Calculated properties

HfPdNiAl (P63mc) | MACE-MPA-0 (machine-learned potential) (remark: without LO-TO splitting) | ω_max(Γ): 319 cm^-1
Sr2Ca2SbBiO (I4mm, No. 107), -1% uniaxial strain along [001] | DD-r²SCANH | calculated E_g: 1.75 eV
RbMgSb (P4/nmm, No. 129), at 1.5 GPa | DFT (r2SCAN) (remark: without LO-TO splitting) | ω_max(Γ): 272 cm^-1
MnAu5 (P-62m, No. 189), +6.75% shear strain between [0001] and [1-100] | DFT (PBEsol) | electronic density of states near the Fermi level (within about 0.2 eV): 0.433 states/eV per atom | spin polarization near E_F: -30.34 % | maximum spin magnetic moment on a single atom: 4.061 μB | strain energy per atom: 7.965 meV per atom | shearing stress: 2.025 GPa